Calculated properties

crystal, space group, case, method, remark, result, experiment
rock-salt BaS, Fm-3m, -, HSE06, -, calculated bandgap energy 3.11 eV, "band gap = 3.8 eV (rock salt, indirect)"
orthorhombic Ag2HgSnS2Te2, "Aem2, No. 39", -, PET-OMat-S (machine-learned potential), -, mean atomic volume 29.9 Å^3/atom, -
orthorhombic Cs3RbOCl2, "Immm, No. 71", -, AM05, without LO-TO splitting, highest phonon wavenumber at q = 0 (without LO–TO splitting) 212 cm⁻¹, -
MgZn3Se4, P3m1, -, PET-OMat-S (machine-learned potential), -, G_Hill 23.48 GPa; E_VRH 61.26 GPa; C11 85.96 GPa; C12 39.09 GPa; C13 30.35 GPa; C33 98.60 GPa, -
Na2UBr6, Fm-3m, -, PBEsol+SOC, -, maximum local spin moment 1.658 μB; maximum magnitude of the site-projected orbital moment 3.214 μB, -
ZrTaSn2Se8, P2/m, -, HSE06+D3(BJ), -, density of electronic states g(E) within roughly 0.4 eV on either side of the Fermi level 0.138 states/eV per atom, -
double perovskite Sr2AlTaO6, -, uniaxially strained by +1% along [110], HSE06, -, calculated Eg^dir 4.749 eV; 50th-percentile optical transition energy 10.59 eV, -
orthorhombic ZrNb, "Pmm2, No. 25", -, PET-OMat-S (machine-learned potential), -, heat of formation 0.09 eV atom⁻¹, -
Ti3Si2O, C2/m, -, PBEsol, -, density of electronic states g(E) within roughly 0.4 eV on either side of the Fermi level 0.665 states/eV per atom, -
Li3SbO4, I4/mmm, -, vdW-DF2, -, calculated bandgap energy 1.01 eV, -
monoclinic Hg3Sn3Se4Te2, "C2/m, No. 12", -, PBEsol, -, mean atomic volume 26.0 Å^3/atom, -
delafossite PdCoO2, "R-3m, No. 166", -, vdW-DF-cx, -, density of electronic states g(E) within roughly 0.2 eV on either side of the Fermi level 0.213 states/eV per atom; average vF 4.114 10⁵ m/s, -
cubic Ba2FeBiO6, "Fm-3m, No. 225", -, MACE-MPA-0 (machine-learned potential), not the ground state, compression modulus 115 GPa, -
wurtzite-stannite Cu2HgGeS4, -, +2.25% (010) biaxial strain, MACE-MPA-0 (machine-learned potential), -, total energy per atom referenced to zero strain 6.567 meV/atom; mean biaxial stress (tension positive) 2.263 GPa, -
rhombohedral MgZr2Pt4Zn, "R3m, No. 160", "R3m ordered phase, 25% dissimilar pairs", HSE06, doubtful: it includes the strain energy of another functional's geometry, energy measured from that of the R-3m ordering with an unlike-pair fraction of 100% 55.23 meV/atom, -
tetragonal In2BAl2N5, "I-4m2, No. 119", -, r2SCAN, -, density 5.372 g/cm^3; nearest-neighbor distance averaged over all atoms 1.912 angstrom; lattice parameter along the a axis 3.124 angstrom; unit cell dimension c 23.09 angstrom; average B-site bond length (4 nearest neighbors) 1.759 angstrom, -
monoclinic CoSCl, "C2/m, No. 12", -, HSE06, -, calculated bandgap energy 2.44 eV, -
tetragonal MoPt5Cu4, "P4/mmm, No. 123", -, EAM (force field), -, frequency of the lowest Γ-point optical mode (negative values denote imaginary frequencies) 36.22 cm⁻¹, -
orthorhombic Ag2SiSeTe2, "Cmc2_1, No. 36", -, PBEsol, -, mean atomic volume 27.4 Å^3/atom, -
scheelite-type LuVO4, "I4_1/a, No. 88", uniaxially strained by +3% along [110], PET-MAD-S 1.6 (machine-learned potential), -, total energy per atom referenced to zero strain 5.234 meV/atom; applied uniaxial stress (σ > 0 for tension) 4.902 GPa, -
gamma-GeTe, "Pnma, No. 62", -, mBEEF, -, 50th-percentile optical transition energy 1.448 eV, -
In2Al2PAs3, Cmm2, -, HSE06, -, lattice parameter along the a axis 8.226 angstrom; unit cell dimension b 8.251 angstrom; unit cell dimension c 5.840 angstrom; density 4.519 g/cm^3; nearest-neighbor distance averaged over all atoms 2.470 angstrom; minimum distance from In to its nearest neighbors 2.561 angstrom, -
trigonal BaTiS3, "P3m1, No. 156", -, PBEsol, -, heat of formation -1.42 eV atom⁻¹, -
trigonal Ni2AgCuSn4, "P-3m1, No. 164", -, SevenNet-l3i5 (machine-learned potential), -, heat of formation -0.13 eV atom⁻¹, -
Au2SiSe3, Cmc21, -, r2SCAN, -, heat of formation -0.25 eV atom⁻¹, -
BaSrTi2O6, Fm-3m, -, r2SCAN, -, mean atomic volume 12.4 Å^3/atom, -
monoclinic Rh2Ir4In7Sn, "Pm, No. 6", -, HSE06, -, calculated bandgap energy 0.00 eV, -
monoclinic CsAlS2, "C2/c, No. 15", uniaxially strained by -0.75% along [010], HSE06, -, calculated bandgap energy 4.52 eV, -
CdHg2Zn3Se6, Pmm2, -, r2SCAN, -, heat of formation -0.61 eV atom⁻¹, -
trigonal Hf2TiSSe5, "P3m1, No. 156", -, HSE06+D3, -, calculated bandgap energy 0.58 eV, -
alpha-GeSe, Pnma, -0.75% uniaxial strain along [010], r2SCAN+rVV10, -, calculated bandgap energy 0.95 eV, unstrained GeSe (Pnma): band gap = 1.08 eV (indirect)
rhombohedral Nb3Ru2Mo2, "R-3m, No. 166", -, PBEsol, -, compression modulus 248 GPa, -